| crystal | space group | method | bulk modulus B [GPa] |
|---|---|---|---|
| AgBaCuO<sub>4</sub>Sr | Pmmm | SevenNet-0 (machine-learned potential) | 79 |
| intermetallic Y<sub>2</sub>Co<sub>2</sub>In | P4/mbm | DFT-PBEsol | 92 |
| intermetallic PdCu<sub>5</sub>Zn<sub>6</sub> | Cmmm | DFT-PBEsol | 141 |
| intermetallic Mg<sub>4</sub>Ag<sub>3</sub> | I4/mmm | MACE-MPA-0 (machine-learned potential) | 51 |
| intermetallic Ti<sub>2</sub>Au<sub>2</sub>AlTl | P-4m2 | DFT-HSE06 | 124 |
| AgCu5 | P4/mmm | EAM (force field) | 142 |
| intermetallic VPd<sub>2</sub>Au<sub>2</sub> | I4/mmm | DFT-PBEsol | 193 |
| intermetallic Fe<sub>4</sub>GaAl<sub>3</sub> | Pmmm | PET-OMat-S (machine-learned potential) | 165 |